Simulation summary

V_Si near the SiO2/Si(111) interface (8.0 Å into the Si from interface 1, at a site bonded to 4 Si) was studied in HSE (remark: one site in one model; one charge is only metastable; this method missed its lab check), where its Fermi energy relative to the Si VBM at which charge states +2 and +1 are equally stable equals -0.16 eV, its distance of the (+2/+1) trap level below E_C of Si equals 1.29 eV, its (+2/+1) charge transition level above the VBM of amorphous SiO2 equals 3.34 eV, its thermodynamic transition level (+2/+1), energy below the conduction band minimum of amorphous SiO2 equals 4.14 eV, its Fermi energy relative to the Si VBM at which charge states +1 and 0 are equally stable equals -0.01 eV and its distance of the (+1/0) trap level below E_C of Si equals 1.13 eV.
Within HSE, interstitial H near the interface of HfO2/SiO2 on Si(001) (1.3 Å into the amorphous SiO2 from interface 1, the upper (001) face of Si against SiO2, bonded to 1 Si at charge +1, bonded to 1 Si at charge -1) (remark: one site in one model; a metastable level; its rebonding leaves an atom further out short of a bond; this method missed its lab check) is found to have a Fermi energy relative to the Si VBM at which charge states 0 and -1 are equally stable of 0.09 eV, a distance of the (0/-1) trap level below E_C of Si of 1.03 eV, a (0/-1) charge transition level above the VBM of amorphous SiO2 of 3.96 eV, a thermodynamic transition level (0/-1), energy below the conduction band minimum of amorphous SiO2 of 3.52 eV, a (0/-1) charge transition level above the VBM of amorphous HfO2 of 3.29 eV and a thermodynamic transition level (0/-1), energy below the conduction band minimum of amorphous HfO2 of 2.27 eV.